Simulation summary

When Al2BeCu2S5 (space group C222, orthorhombic) is calculated with DFT (PBE), the net spin moment is 0.0 Bohr magnetons per atom.